At the AMSET without the carriers' screening of phonons (r²SCAN's bands fitted to HSE06's, with spin-orbit coupling) level, tetragonal BaNiC$_2$ in P4$_1$, tetragonal (temperature: 600, bands: hse06, carriers: holes, doping: 19) shows a thermoelectric power from AMSET for 10¹⁹ holes/cm³ at 600 K of 577 μV/K, a maximum p-type power factor at 600 K from AMSET of 20.1 μW/(cm K²), a peak thermoelectric power factor (PF) for holes along the most favorable axis calculated with AMSET at 600 K of 30.6 μW/(cm K²), a ratio of the maximum p-type power factor along the best axis to the worst-axis power factor at the same carrier concentration (AMSET, 600 K) of 2.1 and a maximum p-type thermoelectric figure of merit at 600 K (assumed κ$_L$) of 0.79.
According to AMSET without the carriers' screening of phonons (r²SCAN's bands fitted to HSE06's, with spin-orbit coupling), monoclinic Se$_{11}$S in C2, monoclinic has a thermoelectric power from AMSET for 10¹⁹ holes/cm³ at 600 K of 477 μV/K and a 1/τ$_{POP}$ (holes, pure crystal, 600 K) of 40.7 per ps.
At the AMSET without the carriers' screening of phonons (r²SCAN's bands fitted to HSE06's, with spin-orbit coupling) level, HgCd2ZnSb4 in P21 (temperature: 600, bands: hse06, carriers: holes, doping: 19) shows a thermoelectric power from AMSET for 10¹⁹ holes/cm³ at 600 K of 258 μV/K, a maximum p-type power factor at 600 K from AMSET of 24.7 μW/(cm K²), a peak thermoelectric power factor (PF) for holes along the most favorable axis calculated with AMSET at 600 K of 38.4 μW/(cm K²), a ratio of the maximum p-type power factor along the best axis to the worst-axis power factor at the same carrier concentration (AMSET, 600 K) of 2.2 and a maximum p-type thermoelectric figure of merit at 600 K (assumed κ$_L$) of 0.79.
According to AMSET, without screening, in r²SCAN with spin-orbit coupling, monoclinic ordered KIn$_{0.5}$Ga$_{0.5}$Sn$_2$ in Cc, monoclinic (temperature: 600, carriers: holes, doping: 19) has a thermoelectric power from AMSET for 10¹⁹ holes/cm³ at 600 K of 358 μV/K.
According to AMSET without the carriers' screening of phonons (r²SCAN's bands fitted to HSE06's, with spin-orbit coupling), Hg2As3P in P21 (temperature: 600, bands: hse06, carriers: holes, doping: 19) has a thermoelectric power from AMSET for 10¹⁹ holes/cm³ at 600 K of 435 μV/K, a maximum p-type power factor at 600 K from AMSET of 25.4 μW/(cm K²), a peak thermoelectric power factor (PF) for holes along the most favorable axis calculated with AMSET at 600 K of 33.2 μW/(cm K²), a ratio of the maximum p-type power factor along the best axis to the worst-axis power factor at the same carrier concentration (AMSET, 600 K) of 2.0 and a maximum p-type thermoelectric figure of merit at 600 K (assumed κ$_L$) of 0.98.
According to AMSET without the carriers' screening of phonons (r²SCAN's bands fitted to HSE06's, with spin-orbit coupling), Cu3BO3 in R-3c (temperature: 600, bands: hse06, carriers: holes, doping: 19) has a thermoelectric power from AMSET for 10¹⁹ holes/cm³ at 600 K of 381 μV/K, a maximum p-type power factor at 600 K from AMSET of 3.0 μW/(cm K²), a peak thermoelectric power factor (PF) for holes along the most favorable axis calculated with AMSET at 600 K of 3.1 μW/(cm K²), a ratio of the maximum p-type power factor along the best axis to the worst-axis power factor at the same carrier concentration (AMSET, 600 K) of 1.0 and a maximum p-type thermoelectric figure of merit at 600 K (assumed κ$_L$) of 0.16.
According to AMSET without the carriers' screening of phonons (r²SCAN's bands fitted to HSE06's, with spin-orbit coupling), orthorhombic BaTaNbSe$_4$ in Pbcm, orthorhombic (temperature: 600, bands: hse06, carriers: holes, doping: 19) has a thermoelectric power from AMSET for 10¹⁹ holes/cm³ at 600 K of 382 μV/K, a maximum p-type power factor at 600 K from AMSET of 15.6 μW/(cm K²), a peak thermoelectric power factor (PF) for holes along the most favorable axis calculated with AMSET at 600 K of 22.3 μW/(cm K²), a ratio of the maximum p-type power factor along the best axis to the worst-axis power factor at the same carrier concentration (AMSET, 600 K) of 2.9 and a maximum p-type thermoelectric figure of merit at 600 K (assumed κ$_L$) of 0.71.
According to AMSET without the carriers' screening of phonons (r²SCAN's bands fitted to HSE06's, with spin-orbit coupling), tetragonal Ba$_2$ZnN$_2$ in I4/mmm, tetragonal (temperature: 600, bands: hse06, carriers: holes, doping: 19) has a thermoelectric power from AMSET for 10¹⁹ holes/cm³ at 600 K of 455 μV/K, a maximum p-type power factor at 600 K from AMSET of 9.2 μW/(cm K²), a peak thermoelectric power factor (PF) for holes along the most favorable axis calculated with AMSET at 600 K of 12.9 μW/(cm K²), a ratio of the maximum p-type power factor along the best axis to the worst-axis power factor at the same carrier concentration (AMSET, 600 K) of 6.9 and a maximum p-type thermoelectric figure of merit at 600 K (assumed κ$_L$) of 0.36.
At the AMSET without the carriers' screening of phonons (r²SCAN's bands fitted to HSE06's, with spin-orbit coupling) level, orthorhombic HgAsP in C222$_1$, orthorhombic (temperature: 600, bands: hse06, carriers: holes, doping: 19) shows a thermoelectric power from AMSET for 10¹⁹ holes/cm³ at 600 K of 309 μV/K, a maximum p-type power factor at 600 K from AMSET of 14.4 μW/(cm K²), a peak thermoelectric power factor (PF) for holes along the most favorable axis calculated with AMSET at 600 K of 16.8 μW/(cm K²), a ratio of the maximum p-type power factor along the best axis to the worst-axis power factor at the same carrier concentration (AMSET, 600 K) of 1.4 and a maximum p-type thermoelectric figure of merit at 600 K (assumed κ$_L$) of 0.49.
At the AMSET without the carriers' screening of phonons (r²SCAN's bands fitted to HSE06's, with spin-orbit coupling) level, Ag3TaTe4 in P-43m (temperature: 600, bands: hse06, carriers: holes, doping: 19) shows a thermoelectric power from AMSET for 10¹⁹ holes/cm³ at 600 K of 373 μV/K.
According to AMSET without the carriers' screening of phonons (r²SCAN's bands fitted to HSE06's, with spin-orbit coupling), Hg2GeTe4 in I-4 (temperature: 600, bands: hse06, carriers: holes, doping: 19) has a thermoelectric power from AMSET for 10¹⁹ holes/cm³ at 600 K of 318 μV/K, a maximum p-type power factor at 600 K from AMSET of 12.8 μW/(cm K²), a peak thermoelectric power factor (PF) for holes along the most favorable axis calculated with AMSET at 600 K of 13.2 μW/(cm K²), a ratio of the maximum p-type power factor along the best axis to the worst-axis power factor at the same carrier concentration (AMSET, 600 K) of 1.1 and a maximum p-type thermoelectric figure of merit at 600 K (assumed κ$_L$) of 0.48.
According to AMSET without the carriers' screening of phonons (r²SCAN's bands fitted to HSE06's, with spin-orbit coupling), monoclinic Cu$_2$ZnGeTe$_4$ in Pc, monoclinic (temperature: 600, bands: hse06, carriers: holes, doping: 19) has a thermoelectric power from AMSET for 10¹⁹ holes/cm³ at 600 K of 330 μV/K, a maximum p-type power factor at 600 K from AMSET of 34.8 μW/(cm K²), a peak thermoelectric power factor (PF) for holes along the most favorable axis calculated with AMSET at 600 K of 37.1 μW/(cm K²), a ratio of the maximum p-type power factor along the best axis to the worst-axis power factor at the same carrier concentration (AMSET, 600 K) of 1.1 and a maximum p-type thermoelectric figure of merit at 600 K (assumed κ$_L$) of 1.00.
At the AMSET without the carriers' screening of phonons (r²SCAN's bands fitted to HSE06's, with spin-orbit coupling) level, tetragonal Bi$_2$NiO$_4$ in P4/ncc, tetragonal (temperature: 600, bands: hse06, carriers: holes, doping: 19) shows a thermoelectric power from AMSET for 10¹⁹ holes/cm³ at 600 K of 559 μV/K, a maximum p-type power factor at 600 K from AMSET of 6.2 μW/(cm K²), a peak thermoelectric power factor (PF) for holes along the most favorable axis calculated with AMSET at 600 K of 18.4 μW/(cm K²), a ratio of the maximum p-type power factor along the best axis to the worst-axis power factor at the same carrier concentration (AMSET, 600 K) of 116.8 and a maximum p-type thermoelectric figure of merit at 600 K (assumed κ$_L$) of 0.32.
At the AMSET without the carriers' screening of phonons (r²SCAN's bands fitted to HSE06's, with spin-orbit coupling) level, orthorhombic NaPbLaTe$_3$ in Imm2, orthorhombic (temperature: 600, bands: hse06, carriers: holes, doping: 19) shows a thermoelectric power from AMSET for 10¹⁹ holes/cm³ at 600 K of 416 μV/K, a maximum p-type power factor at 600 K from AMSET of 14.4 μW/(cm K²), a peak thermoelectric power factor (PF) for holes along the most favorable axis calculated with AMSET at 600 K of 28.9 μW/(cm K²), a ratio of the maximum p-type power factor along the best axis to the worst-axis power factor at the same carrier concentration (AMSET, 600 K) of 4.9 and a maximum p-type thermoelectric figure of merit at 600 K (assumed κ$_L$) of 0.52.
At the AMSET without the carriers' screening of phonons (r²SCAN's bands fitted to HSE06's, with spin-orbit coupling) level, rhombohedral KTlBi$_2$Te$_4$ in R$\bar{3}$m, rhombohedral (temperature: 600, bands: hse06, carriers: holes, doping: 19) shows a thermoelectric power from AMSET for 10¹⁹ holes/cm³ at 600 K of 51 μV/K, a maximum p-type power factor at 600 K from AMSET of 3.6 μW/(cm K²), a peak thermoelectric power factor (PF) for holes along the most favorable axis calculated with AMSET at 600 K of 5.3 μW/(cm K²), a ratio of the maximum p-type power factor along the best axis to the worst-axis power factor at the same carrier concentration (AMSET, 600 K) of 45.8 and a maximum p-type thermoelectric figure of merit at 600 K (assumed κ$_L$) of 0.19.
At the AMSET without the carriers' screening of phonons (r²SCAN's bands fitted to HSE06's, with spin-orbit coupling) level, monoclinic Se$_8$S in P2/c, monoclinic (temperature: 600, bands: hse06, carriers: holes, doping: 19) shows a thermoelectric power from AMSET for 10¹⁹ holes/cm³ at 600 K of 381 μV/K.
At the AMSET without the carriers' screening of phonons (r²SCAN's bands fitted to HSE06's, with spin-orbit coupling) level, In4AsP3 in P-43m shows a thermoelectric power from AMSET for 10¹⁹ holes/cm³ at 600 K of 402 μV/K, a 1/τ$_{POP}$ (holes, pure crystal, 600 K) of 55.8 per ps and a ratio of the maximum p-type power factor along the best axis to the worst-axis power factor at the same carrier concentration (AMSET, 600 K) of 1.0.
According to AMSET without the carriers' screening of phonons (r²SCAN's bands fitted to HSE06's, with spin-orbit coupling), orthorhombic ZnInSbTe in Pca2$_1$, orthorhombic (temperature: 600, bands: hse06, carriers: holes, doping: 19) has a thermoelectric power from AMSET for 10¹⁹ holes/cm³ at 600 K of 322 μV/K, a maximum p-type power factor at 600 K from AMSET of 14.8 μW/(cm K²), a peak thermoelectric power factor (PF) for holes along the most favorable axis calculated with AMSET at 600 K of 17.8 μW/(cm K²), a ratio of the maximum p-type power factor along the best axis to the worst-axis power factor at the same carrier concentration (AMSET, 600 K) of 1.5 and a maximum p-type thermoelectric figure of merit at 600 K (assumed κ$_L$) of 0.54.
At the AMSET without the carriers' screening of phonons (r²SCAN's bands fitted to HSE06's, with spin-orbit coupling) level, tetragonal CuZn$_2$Au$_3$Si$_2$Te$_8$ in P$\bar{4}$, tetragonal (temperature: 600, bands: hse06, carriers: holes, doping: 19) shows a thermoelectric power from AMSET for 10¹⁹ holes/cm³ at 600 K of 355 μV/K, a maximum p-type power factor at 600 K from AMSET of 19.3 μW/(cm K²), a peak thermoelectric power factor (PF) for holes along the most favorable axis calculated with AMSET at 600 K of 19.9 μW/(cm K²), a ratio of the maximum p-type power factor along the best axis to the worst-axis power factor at the same carrier concentration (AMSET, 600 K) of 1.1 and a maximum p-type thermoelectric figure of merit at 600 K (assumed κ$_L$) of 0.77.
At the AMSET without the carriers' screening of phonons (r²SCAN's bands fitted to HSE06's, with spin-orbit coupling) level, rhombohedral SiAsTe$_3$ in R$\bar{3}$, rhombohedral (temperature: 600, bands: hse06, carriers: holes, doping: 19) shows a thermoelectric power from AMSET for 10¹⁹ holes/cm³ at 600 K of 433 μV/K, a maximum p-type power factor at 600 K from AMSET of 13.3 μW/(cm K²), a peak thermoelectric power factor (PF) for holes along the most favorable axis calculated with AMSET at 600 K of 13.5 μW/(cm K²), a ratio of the maximum p-type power factor along the best axis to the worst-axis power factor at the same carrier concentration (AMSET, 600 K) of 1.1 and a maximum p-type thermoelectric figure of merit at 600 K (assumed κ$_L$) of 0.60.
According to AMSET without the carriers' screening of phonons (r²SCAN's bands fitted to HSE06's, with spin-orbit coupling), rhombohedral KBa$_3$Ce$_3$PaAs$_8$ in R$\bar{3}$m, rhombohedral (temperature: 600, bands: hse06, carriers: holes, doping: 19) has a thermoelectric power from AMSET for 10¹⁹ holes/cm³ at 600 K of 499 μV/K, a maximum p-type power factor at 600 K from AMSET of 9.4 μW/(cm K²), a peak thermoelectric power factor (PF) for holes along the most favorable axis calculated with AMSET at 600 K of 9.7 μW/(cm K²), a ratio of the maximum p-type power factor along the best axis to the worst-axis power factor at the same carrier concentration (AMSET, 600 K) of 1.1 and a maximum p-type thermoelectric figure of merit at 600 K (assumed κ$_L$) of 0.42.